{"compound": "hydroxylated w-ZnO(0001) with a bridging OH coverage of 5.6 nm⁻²", "system": "surface Zn atom (bonded to 3 O, and to N of the adsorbate; 1.1 Å below the adsorbate-free surface's top heavy atom) beside the adsorbed product of the step O-H* + In(NMe2)3 → O-In(NMe2)2* + HNMe2, surface coverage 0.92 nm⁻²", "method": "HSE06 ΔSCF on r²SCAN+rVV10 geometries", "remark": "its lab check passed, but had no case like this; the slab has an unscreened polarization field; the slab's own field lowers the top's lines by roughly 0.2 eV against the substrate's; the product may have lower forms; less sure, as electrons probably drifted into a level that the hole pulls down", "Zn 2p3/2 core-level shift with respect to the substrate line [eV]": 0.28}